DFT results

| crystal | space group | case | method | result |
|---|---|---|---|---|
| Ta₃Co₂Cu | P3̄m1 | - | EAM (force field) | GH 56.98 GPa; Young's modulus E in the Hill approximation 155.4 GPa; elastic stiffness constant C11 273.9 GPa; elastic stiffness constant C12 162.3 GPa; elastic stiffness constant C13 108.5 GPa; elastic stiffness constant C33 414.3 GPa |
| AlIn₃Sn₂S₂ | C2 | - | MACE-MPA-0 (machine-learned potential) | GH 13.18 GPa; Young's modulus E in the Hill approximation 36.10 GPa; νH 0.369; longitudinal sound velocity vl (polycrystalline) 3.686 km/s; polycrystalline transverse sound velocity 1.677 km/s; elastic Debye temperature θD 181.5 K |
| Al₂B₄As₃Sb₃ | P3m1 | - | PET-MAD-S 1.6 (machine-learned potential) | GH 63.32 GPa; Young's modulus E in the Hill approximation 153.8 GPa; elastic stiffness constant C11 181.2 GPa; elastic stiffness constant C12 43.97 GPa; elastic stiffness constant C13 36.36 GPa; elastic stiffness constant C33 212.2 GPa |
| In₄Al₂AsSb₅ | P3m1 | - | PET-OMat-S (machine-learned potential) | GH 21.19 GPa; Young's modulus E in the Hill approximation 54.61 GPa; elastic stiffness constant C11 76.06 GPa; elastic stiffness constant C12 29.91 GPa; elastic stiffness constant C13 23.80 GPa; elastic stiffness constant C33 80.39 GPa |
| zinc-blende SiGe | - | at 1.5 GPa | GGA-PBEsol | GH 58.21 GPa; Young's modulus E in the Hill approximation 143.0 GPa; elastic stiffness constant C11 145.1 GPa; elastic stiffness constant C12 58.96 GPa; elastic stiffness constant C44 71.23 GPa |
| CuIn₃As₂S₂ | P4̄m2 | - | GGA-PBEsol | GH 24.89 GPa; Young's modulus E in the Hill approximation 66.06 GPa; elastic stiffness constant C11 109.0 GPa; elastic stiffness constant C12 32.95 GPa; elastic stiffness constant C13 52.75 GPa; elastic stiffness constant C33 79.94 GPa |
| BaAuAlGe₂ | I4mm | - | MACE-MPA-0 (machine-learned potential) | GH 22.55 GPa; Young's modulus E in the Hill approximation 59.35 GPa; elastic stiffness constant C11 75.94 GPa; elastic stiffness constant C12 40.53 GPa; elastic stiffness constant C13 41.24 GPa; elastic stiffness constant C33 85.85 GPa |
| Ba₂YAuO₆ | Fm3̄m | - | GGA-PBEsol | GH 78.25 GPa; Young's modulus E in the Hill approximation 198.5 GPa; elastic stiffness constant C11 294.2 GPa; elastic stiffness constant C12 67.23 GPa; elastic stiffness constant C44 60.77 GPa |